rev-vdW-DF2//r2SCAN+rVV10 gives the reaction [I]* + HfCl4 → Cl* + [I]HfCl3 at a full inhibitor layer of iodoethane (bound by EtI → C2H4* + I* + ½ H2; 2.5 per nm²) on bare Ru(0001) (1.57 nm² cell) (remark: not checked against measurements) a reaction energy to the fully separated products, referenced to the separated reactants of 1.34 eV.